Simulation summary

* Hf0.5Zr0.5O2 (polar orthorhombic Pca2₁) doped with Gd on 6.25% of the cation sublattice and charge-balanced by vacancies on 1.56% of O sites, ε_biax = +1%, (001) film, one Hf15Zr15Gd2O63 SQS, monodomain, axes: 1 long, 3 along P (P = 0 in fluorite): r²SCAN+rVV10 (remark: not checked against measurements) piezoelectric coefficient e33 -1.77 C m⁻², piezoelectric coefficient e31 -1.92 C m⁻², piezoelectric coefficient e32 -1.72 C m⁻², piezoelectric coefficient e15 -0.34 C m⁻², piezoelectric coefficient e24 0.57 C m⁻²
* cubic NiAl (space group #221), (6 -1 1) face, unreconstructed, vicinal to Al-ended (100), second lowest-energy edge termination in PBEsol at midway chemical potentials, whose least coordinated atom is Al with 6 neighbours, stoichiometric: LDA on rescaled PBEsol geometries (remark: not checked against measurements) surface energy (chemical potentials midway between the pure elements' limits) 2.30 J/m^2
* reactant complex of the gas-phase insertion SiH(N(CH3)2)3 + SiH2 → CH3N(CH3)Si(N(CH3)2)(SiH3)N(CH3)CH3, singlet spin state: PBE0-D3(BJ)//ωB97X-D3(BJ) (remark: not checked against measurements) enthalpy at 298 K with respect to the infinitely separated reactants -126.4 kJ/mol
* ZrO2 in space group Pca2₁ (No. 29), stress-free, uniform polarization reversal with oxygen crossing the cation planes, through Pbcm: r²SCAN (remark: not checked against measurements) polarisation switching barrier 142.4 meV per formula unit, switched charge density along c divided by two (Ps) 67.8 μC/cm²